Q: What does PBEsol on r²SCAN+rVV10 geometries give for a shorted capacitor of wurtzite AlN (0001) between W(110) electrodes (8 cation planes thick, bcc W strained to fit the film, abrupt single-domain model, polarized from bottom to top, with one N vacancy in the layer of cation plane 4 from the bottom, one per 42 Å², neutral cell) (remark: not checked against measurements)?
A: The formation energy of a vacancy with respect to N$_{2}$ at 0 K, without correction is 5.42 eV.